Simulation summary

r²SCAN shifted to the HSE06 gap run on GaSrCsF₆ [P312] finished: ordinary refractive index at 589 nm = 1.40, refractive index n in the crystallographic c direction at λ = 589 nm = 1.39
r²SCAN run on InZn₃Au₁₂ [P4/mmm] finished: volume-specific absorption cross-section σ_abs/V of a small sphere in H₂O (400–700 nm) = 24 μm²/μm³, volume-specific absorption cross-section σ_abs/V of a small sphere in H₂O (700–1350 nm) = 1.8 μm²/μm³
r²SCAN run on Zn₉Cu₃Mg [C2/m] finished: nearest-neighbour Cu–Zn distance = 2.46 Å, nearest-neighbour Mg–Zn distance = 2.97 Å
r²SCAN run on ZnLaSi₂ [I4₁/amd] finished: volume-specific absorption cross-section σ_abs/V of a small sphere in H₂O (400–700 nm) = 14 μm²/μm³, volume-specific absorption cross-section σ_abs/V of a small sphere in H₂O (700–1350 nm) = 4.0 μm²/μm³
r²SCAN run on La2Rh3ZnP4 [P-4m2] finished: lightness in the CIE L*a*b* color space = 70, a* = 3, b* (CIELAB color) = 0.00, CIELAB chroma C* = 3
r²SCAN run on Al₆RuFe₅ [P2/m] finished: formation energy per atom = -0.29 eV/atom
r²SCAN run on La4AlGe3 [Pmm2] finished: total magnetic moment per atom = 0.01 Bohr magnetons per atom
r²SCAN run on AlAgY₂ [Pmma] finished: C11 = 114 GPa, C12 = 49.5 GPa, C13 = 39.1 GPa, C22 = 93.1 GPa, C23 = 54.3 GPa, C33 = 121 GPa
r²SCAN run on AlGa₅In [P4/mmm] finished: V_zz(In) = -6.57 ×10²¹ V/m², electric field gradient asymmetry η at the indium nucleus = 0.00, size of the In NMR quadrupolar coupling C_Q = 123 MHz, highest In NQR frequency = 20.4 MHz, V_zz(Al) = -0.14 ×10²¹ V/m², electric field gradient asymmetry η at the aluminum nucleus = 0.00
r²SCAN run on Pd₆NbMg [P4/mmm] finished: nearest-neighbour Pd–Pd distance = 2.74 Å, nearest-neighbour Nb–Pd distance = 2.75 Å, nearest-neighbour Mg–Pd distance = 2.79 Å
r²SCAN run on AuMg₂Ac [Cmcm] finished: lightness in the CIE L*a*b* color space = 85, a* = -4, b* (CIELAB color) = 3, CIELAB chroma C* = 5
r²SCAN+U run on VNiO₄ [Cm] finished: formation energy per atom = -1.69 eV/atom